Computed values

Q: What does r²SCAN give for trigonal Sn2AuPd2 in P3m1, No. 156?
A: The unit-cell parameter a is 4.469 Å, the c-axis lattice parameter is 5.647 Å, the theoretical density is 11.01 g/cm³ and the average nearest-neighbour interatomic distance is 2.703 Å.

Q: What does PBEsol give for tetragonal Ga3B2Bi5 in I-4m2, No. 119?
A: The lowest ω_opt(Γ) (< 0 if imaginary) is 26.96 cm-1.

Task: estimate the MACE-MPA-0 (machine-learned potential) result for rhombohedral LaKSTe in R3m, No. 160.
Answer: cell volume per atom 34.4 A^3/atom

Q: What does r2SCAN+rVV10 give for Au2ZnSiS4 in Pmn21 (-3.6% biaxial strain in the (001) plane)?
A: The cell volume per atom is 19.7 A^3/atom.